DFT results

TiGeO4 (P6_3mc, #186) was studied in MACE-MPA-0 (machine-learned potential) (remark: doubtful: the cell and its end members may not have kept one structure), where its mixing enthalpy with respect to P63/mmc TiO2 and P63/mmc GeO2 equals -42.38 meV atom⁻¹.